{"formula": "La2ZnSiO6", "sg": "No. 123", "xc": "GGA-PBEsol", "remark": "without LO-TO splitting", "highest zone-center phonon [cm-1]": 891}
{"formula": "Cs4Ge3S3", "sg": "No. 42", "xc": "r²SCAN", "remark": "doubtful", "density of states within about 0.2 eV of the Fermi level [states/eV per atom]": 0.263}